Relaxed structures from a DFT study of atomic Cl adsorbed on Al-terminated Al3Ta(110) precovered with 8.6 Cl per nm²

They can include metastable forms and reference structures, such as a clean host or a free molecule. Learned potentials proposed many of the starting structures, and made any amorphous part.

A slab (Al66Cl13Ta18), relaxed in rev-vdW-DF2 with the first 48 atoms held:
97
Lattice="10.8783 0 0 -2.7196 12.8247 0 0 0 25" pbc="T T F"
Al 1.36 2.138 6
Al 4.079 2.138 6
Al 6.799 2.138 6
Al 9.518 2.138 6
Al -1.36 6.412 6
Al 1.36 6.412 6
Al 4.079 6.412 6
Al 6.799 6.412 6
Al -1.36 10.687 6
Al 1.36 10.687 6
Al 4.079 10.687 6
Al 6.799 10.687 6
Al 0 0 7.36
Ta 2.72 0 7.36
Al 5.439 0 7.36
Ta 8.159 0 7.36
Ta 0 4.275 7.36
Al 2.72 4.275 7.36
Ta 5.439 4.275 7.36
Al 8.159 4.275 7.36
Al 0 8.55 7.36
Ta 2.72 8.55 7.36
Al 5.439 8.55 7.36
Ta 8.159 8.55 7.36
Al 1.36 2.138 8.72
Al 4.079 2.138 8.72
Al 6.799 2.138 8.72
Al 9.518 2.138 8.72
Al -1.36 6.412 8.72
Al 1.36 6.412 8.72
Al 4.079 6.412 8.72
Al 6.799 6.412 8.72
Al -1.36 10.687 8.72
Al 1.36 10.687 8.72
Al 4.079 10.687 8.72
Al 6.799 10.687 8.72
Ta 0 0 10.079
Al 2.72 0 10.079
Ta 5.439 0 10.079
Al 8.159 0 10.079
Al 0 4.275 10.079
Ta 2.72 4.275 10.079
Al 5.439 4.275 10.079
Ta 8.159 4.275 10.079
Ta 0 8.55 10.079
Al 2.72 8.55 10.079
Ta 5.439 8.55 10.079
Al 8.159 8.55 10.079
Al 4.078 2.156 11.415
Al 6.789 2.157 11.381
Al -1.35 6.444 11.45
Al 1.36 6.41 11.425
Al 4.077 6.378 11.439
Al -1.351 10.67 11.418
Al 6.79 10.673 11.42
Al 6.795 6.412 11.461
Al 1.358 2.188 11.584
Al 9.52 2.186 11.581
Al 1.37 10.628 11.575
Al 4.063 10.638 11.571
Ta -0.001 4.395 12.705
Ta 2.726 8.411 12.707
Al 5.437 0.023 12.845
Ta 5.444 4.312 12.797
Ta 8.156 8.54 12.754
Ta -0.001 12.809 12.821
Ta 5.438 12.812 12.839
Al 2.689 4.307 12.893
Al 8.193 4.32 12.871
Al 0.023 8.546 12.902
Al 5.418 8.585 12.885
Al 8.151 12.806 12.858
Al 7.051 2.172 13.959
Al 3.835 2.17 14.059
Al -1.363 10.588 14.103
Al 6.807 10.598 14.113
Al 1.36 6.4 14.248
Al -1.357 6.401 14.282
Al 4.087 6.471 14.258
Al 6.829 6.505 14.295
Cl -0.034 2.931 14.902
Cl 2.724 9.804 14.906
Al 1.128 11.649 14.919
Al 4.302 11.661 14.942
Al 1.528 1.034 14.963
Al 9.286 1.024 15.062
Cl 5.537 3.236 15.346
Cl 8.133 5.431 15.953
Cl 2.763 5.521 15.963
Cl -0.006 7.171 16.03
Cl 5.463 7.238 16.035
Cl -0.291 10.511 16.296
Cl 5.746 10.559 16.323
Cl 2.817 2.099 16.434
Cl 0.066 0.109 16.476
Cl 2.699 12.487 16.471
Cl 8.155 1.866 16.732

A slab (Al66Cl13Ta18), relaxed in rev-vdW-DF2 with the first 48 atoms held:
97
Lattice="10.8783 0 0 -2.7196 12.8247 0 0 0 25" pbc="T T F"
Al 1.36 2.138 6
Al 4.079 2.138 6
Al 6.799 2.138 6
Al 9.518 2.138 6
Al -1.36 6.412 6
Al 1.36 6.412 6
Al 4.079 6.412 6
Al 6.799 6.412 6
Al -1.36 10.687 6
Al 1.36 10.687 6
Al 4.079 10.687 6
Al 6.799 10.687 6
Al 0 0 7.36
Ta 2.72 0 7.36
Al 5.439 0 7.36
Ta 8.159 0 7.36
Ta 0 4.275 7.36
Al 2.72 4.275 7.36
Ta 5.439 4.275 7.36
Al 8.159 4.275 7.36
Al 0 8.55 7.36
Ta 2.72 8.55 7.36
Al 5.439 8.55 7.36
Ta 8.159 8.55 7.36
Al 1.36 2.138 8.72
Al 4.079 2.138 8.72
Al 6.799 2.138 8.72
Al 9.518 2.138 8.72
Al -1.36 6.412 8.72
Al 1.36 6.412 8.72
Al 4.079 6.412 8.72
Al 6.799 6.412 8.72
Al -1.36 10.687 8.72
Al 1.36 10.687 8.72
Al 4.079 10.687 8.72
Al 6.799 10.687 8.72
Ta 0 0 10.079
Al 2.72 0 10.079
Ta 5.439 0 10.079
Al 8.159 0 10.079
Al 0 4.275 10.079
Ta 2.72 4.275 10.079
Al 5.439 4.275 10.079
Ta 8.159 4.275 10.079
Ta 0 8.55 10.079
Al 2.72 8.55 10.079
Ta 5.439 8.55 10.079
Al 8.159 8.55 10.079
Al 4.078 2.156 11.414
Al 6.789 2.157 11.383
Al -1.351 6.444 11.45
Al 1.359 6.41 11.425
Al 4.077 6.378 11.439
Al -1.351 10.669 11.418
Al 6.79 10.673 11.419
Al 6.795 6.412 11.461
Al 1.358 2.188 11.583
Al 9.519 2.185 11.581
Al 1.369 10.628 11.576
Al 4.062 10.638 11.571
Ta -0.003 4.395 12.705
Ta 2.725 8.411 12.707
Al 5.436 0.023 12.845
Ta 5.442 4.312 12.797
Ta 8.155 8.54 12.754
Ta -0.003 12.809 12.822
Ta 5.436 12.812 12.838
Al 2.687 4.307 12.892
Al 8.192 4.319 12.872
Al 0.022 8.546 12.902
Al 5.417 8.586 12.885
Al 8.15 12.806 12.857
Al 7.051 2.172 13.964
Al 3.832 2.17 14.058
Al -1.364 10.588 14.102
Al 6.806 10.598 14.112
Al 1.358 6.401 14.248
Al 9.519 6.402 14.282
Al 4.085 6.472 14.259
Al 6.827 6.505 14.295
Cl -0.033 2.931 14.902
Cl 2.723 9.806 14.906
Al 1.127 11.651 14.92
Al 4.301 11.664 14.942
Al 1.528 1.034 14.966
Al 9.288 1.024 15.056
Cl 5.528 3.236 15.345
Cl 8.131 5.433 15.953
Cl 2.762 5.518 15.963
Cl -0.006 7.172 16.03
Cl 5.46 7.239 16.036
Cl -0.293 10.512 16.297
Cl 5.743 10.559 16.323
Cl 2.812 2.095 16.442
Cl 0.06 0.11 16.476
Cl 2.698 12.489 16.471
Cl 8.149 1.877 16.717

A slab (Al66Cl13Ta18), relaxed in rev-vdW-DF2 with the first 48 atoms held:
97
Lattice="10.8783 0 0 -2.7196 12.8247 0 0 0 25" pbc="T T F"
Al 1.36 2.138 6
Al 4.079 2.138 6
Al 6.799 2.138 6
Al 9.518 2.138 6
Al -1.36 6.412 6
Al 1.36 6.412 6
Al 4.079 6.412 6
Al 6.799 6.412 6
Al -1.36 10.687 6
Al 1.36 10.687 6
Al 4.079 10.687 6
Al 6.799 10.687 6
Al 0 0 7.36
Ta 2.72 0 7.36
Al 5.439 0 7.36
Ta 8.159 0 7.36
Ta 0 4.275 7.36
Al 2.72 4.275 7.36
Ta 5.439 4.275 7.36
Al 8.159 4.275 7.36
Al 0 8.55 7.36
Ta 2.72 8.55 7.36
Al 5.439 8.55 7.36
Ta 8.159 8.55 7.36
Al 1.36 2.138 8.72
Al 4.079 2.138 8.72
Al 6.799 2.138 8.72
Al 9.518 2.138 8.72
Al -1.36 6.412 8.72
Al 1.36 6.412 8.72
Al 4.079 6.412 8.72
Al 6.799 6.412 8.72
Al -1.36 10.687 8.72
Al 1.36 10.687 8.72
Al 4.079 10.687 8.72
Al 6.799 10.687 8.72
Ta 0 0 10.079
Al 2.72 0 10.079
Ta 5.439 0 10.079
Al 8.159 0 10.079
Al 0 4.275 10.079
Ta 2.72 4.275 10.079
Al 5.439 4.275 10.079
Ta 8.159 4.275 10.079
Ta 0 8.55 10.079
Al 2.72 8.55 10.079
Ta 5.439 8.55 10.079
Al 8.159 8.55 10.079
Al 4.081 2.16 11.445
Al -1.342 6.433 11.442
Al 1.38 6.425 11.418
Al 4.097 6.388 11.448
Al -1.341 10.676 11.421
Al 4.04 10.653 11.371
Al 6.796 10.654 11.415
Al 6.788 2.151 11.474
Al 6.808 6.397 11.458
Al 1.353 2.184 11.579
Al 9.516 2.153 11.599
Al 1.366 10.659 11.608
Ta 0.011 4.401 12.703
Ta 2.764 8.454 12.748
Ta 8.191 8.513 12.73
Ta 2.686 0.007 12.837
Ta 5.446 4.323 12.791
Ta 5.417 12.728 12.776
Al 5.432 0.02 12.92
Al 2.71 4.306 12.881
Al 8.187 4.289 12.87
Al 0.036 8.54 12.882
Al 5.458 8.533 12.884
Al 8.115 12.744 12.896
Al 4.15 10.675 13.942
Al 3.821 2.155 14.114
Al 6.854 10.453 14.123
Al -1.335 10.584 14.099
Al 7.346 2.042 14.156
Al 1.377 6.383 14.241
Al -1.352 6.406 14.255
Al 4.113 6.441 14.27
Al 6.848 6.475 14.287
Al 1.33 1.288 14.861
Cl -0.093 3.087 14.893
Al 0.995 11.859 15.111
Cl 5.582 3.2 15.245
Cl 2.54 9.68 15.154
Al 8.956 0.087 15.351
Cl 8.14 5.43 15.959
Cl 2.797 5.639 16.007
Cl 0.003 7.188 15.992
Cl 5.509 7.366 15.994
Cl 2.757 2.348 16.268
Cl -0.508 10.495 16.28
Cl 6 10.842 16.414
Cl 0.102 0.294 16.532
Cl 8.013 1.725 16.552
Cl 2.263 12.588 16.695

A slab (Al66Cl13Ta18), relaxed in rev-vdW-DF2 with the first 48 atoms held:
97
Lattice="10.8783 0 0 -2.7196 12.8247 0 0 0 25" pbc="T T F"
Al 1.36 2.138 6
Al 4.079 2.138 6
Al 6.799 2.138 6
Al 9.518 2.138 6
Al -1.36 6.412 6
Al 1.36 6.412 6
Al 4.079 6.412 6
Al 6.799 6.412 6
Al -1.36 10.687 6
Al 1.36 10.687 6
Al 4.079 10.687 6
Al 6.799 10.687 6
Al 0 0 7.36
Ta 2.72 0 7.36
Al 5.439 0 7.36
Ta 8.159 0 7.36
Ta 0 4.275 7.36
Al 2.72 4.275 7.36
Ta 5.439 4.275 7.36
Al 8.159 4.275 7.36
Al 0 8.55 7.36
Ta 2.72 8.55 7.36
Al 5.439 8.55 7.36
Ta 8.159 8.55 7.36
Al 1.36 2.138 8.72
Al 4.079 2.138 8.72
Al 6.799 2.138 8.72
Al 9.518 2.138 8.72
Al -1.36 6.412 8.72
Al 1.36 6.412 8.72
Al 4.079 6.412 8.72
Al 6.799 6.412 8.72
Al -1.36 10.687 8.72
Al 1.36 10.687 8.72
Al 4.079 10.687 8.72
Al 6.799 10.687 8.72
Ta 0 0 10.079
Al 2.72 0 10.079
Ta 5.439 0 10.079
Al 8.159 0 10.079
Al 0 4.275 10.079
Ta 2.72 4.275 10.079
Al 5.439 4.275 10.079
Ta 8.159 4.275 10.079
Ta 0 8.55 10.079
Al 2.72 8.55 10.079
Ta 5.439 8.55 10.079
Al 8.159 8.55 10.079
Al 4.063 2.131 11.424
Al 6.792 2.11 11.435
Al 1.369 6.399 11.424
Al 9.512 6.403 11.412
Al -1.334 10.727 11.438
Al 4.074 10.707 11.432
Al 6.795 10.721 11.434
Al 9.506 2.145 11.464
Al 1.349 2.159 11.46
Al 4.088 6.361 11.562
Al 6.781 6.379 11.559
Al 1.358 10.722 11.606
Ta 2.686 0.096 12.743
Ta 5.441 4.15 12.697
Ta -0.003 4.277 12.746
Ta 8.156 8.55 12.74
Ta 8.139 0.049 12.805
Ta 2.719 8.518 12.828
Al 5.405 0.041 12.863
Al 2.739 4.313 12.897
Al 8.145 4.357 12.889
Al -0.011 8.54 12.913
Al 5.433 8.594 12.854
Al 8.159 12.808 12.914
Al 1.355 6.324 14.121
Al -1.333 6.398 14.108
Al -1.349 10.611 14.116
Al 6.903 10.626 14.115
Al 3.789 10.707 14.1
Al 4.078 2.187 14.226
Al 6.796 2.222 14.231
Al 1.352 2.18 14.269
Al 9.53 2.259 14.268
Cl 5.519 5.552 14.88
Al 3.908 7.315 14.887
Al 7.114 7.491 14.937
Al 1.556 9.376 15.105
Cl 0.319 11.771 15.105
Cl 5.47 11.982 15.345
Cl -0.04 1.249 15.94
Cl 5.464 1.208 15.902
Cl 2.73 2.884 16.031
Cl 8.138 2.995 16.012
Cl 8.259 10.657 16.091
Cl 2.516 6.181 16.275
Cl 8.538 6.366 16.303
Cl 2.988 10.537 16.427
Cl 5.501 8.223 16.463
Cl 0.178 8.658 16.596

A slab (Al66Cl13Ta18), relaxed in rev-vdW-DF2 with the first 48 atoms held:
97
Lattice="10.8783 0 0 -2.7196 12.8247 0 0 0 25" pbc="T T F"
Al 1.36 2.138 6
Al 4.079 2.138 6
Al 6.799 2.138 6
Al 9.518 2.138 6
Al -1.36 6.412 6
Al 1.36 6.412 6
Al 4.079 6.412 6
Al 6.799 6.412 6
Al -1.36 10.687 6
Al 1.36 10.687 6
Al 4.079 10.687 6
Al 6.799 10.687 6
Al 0 0 7.36
Ta 2.72 0 7.36
Al 5.439 0 7.36
Ta 8.159 0 7.36
Ta 0 4.275 7.36
Al 2.72 4.275 7.36
Ta 5.439 4.275 7.36
Al 8.159 4.275 7.36
Al 0 8.55 7.36
Ta 2.72 8.55 7.36
Al 5.439 8.55 7.36
Ta 8.159 8.55 7.36
Al 1.36 2.138 8.72
Al 4.079 2.138 8.72
Al 6.799 2.138 8.72
Al 9.518 2.138 8.72
Al -1.36 6.412 8.72
Al 1.36 6.412 8.72
Al 4.079 6.412 8.72
Al 6.799 6.412 8.72
Al -1.36 10.687 8.72
Al 1.36 10.687 8.72
Al 4.079 10.687 8.72
Al 6.799 10.687 8.72
Ta 0 0 10.079
Al 2.72 0 10.079
Ta 5.439 0 10.079
Al 8.159 0 10.079
Al 0 4.275 10.079
Ta 2.72 4.275 10.079
Al 5.439 4.275 10.079
Ta 8.159 4.275 10.079
Ta 0 8.55 10.079
Al 2.72 8.55 10.079
Ta 5.439 8.55 10.079
Al 8.159 8.55 10.079
Al 4.078 2.156 11.416
Al 6.787 2.15 11.383
Al 1.36 6.412 11.425
Al 4.085 6.391 11.396
Al 6.799 6.412 11.43
Al 9.513 6.433 11.396
Al -1.358 10.669 11.416
Al 6.811 10.674 11.383
Al 1.36 2.199 11.592
Al 9.522 2.181 11.582
Al 1.36 10.626 11.592
Al 4.077 10.644 11.582
Ta -0.009 4.385 12.702
Ta 2.731 8.44 12.702
Ta 2.72 0 12.836
Al 5.447 0.026 12.839
Ta 5.446 4.313 12.8
Ta 8.153 8.511 12.8
Al 8.152 12.799 12.839
Ta 8.159 0 12.871
Al 8.182 4.34 12.861
Al 5.418 8.484 12.861
Al 2.69 4.378 12.953
Al 0.032 8.446 12.952
Al 7.079 2.192 13.969
Al 6.518 10.633 13.969
Al 3.844 2.201 14.065
Al -1.341 6.348 14.117
Al 4.063 6.477 14.117
Al -1.122 10.623 14.065
Al 1.361 6.412 14.269
Al 6.8 6.413 14.262
Al 1.526 1.093 14.943
Cl -0.063 2.938 14.884
Cl 2.785 9.888 14.884
Al 1.197 11.729 14.942
Al 9.307 1.034 15.092
Al 4.294 11.794 15.094
Cl 5.589 3.256 15.357
Cl 8.011 9.571 15.356
Cl 8.388 5.94 16.066
Cl 5.213 6.882 16.066
Cl 2.776 2.357 16.325
Cl -0.053 10.468 16.325
Cl 1.36 6.414 16.45
Cl 0.127 0.128 16.478
Cl 2.593 12.698 16.478
Cl 8.212 1.947 16.747
Cl 5.386 10.878 16.748
